First-principles data

| crystal | space group | functional | r²SCAN spin-splitting energy ΔE at the VBM [meV] | coefficient of the k-linear term in the valence-band-edge spin splitting calculated with r2SCAN [eV Å] | r2SCAN Rashba fraction of the VBM spin texture [%] | CB-edge spin splitting Δc from r2SCAN [meV] | r2SCAN k-linear spin-splitting coefficient at the CBM [eV Å] |
|---|---|---|---|---|---|---|---|
| Al2TeSe2 | I41md | r2SCAN with spin-orbit coupling | 0.000 | 0.03 | 0.00 | 0.000 | 0.11 |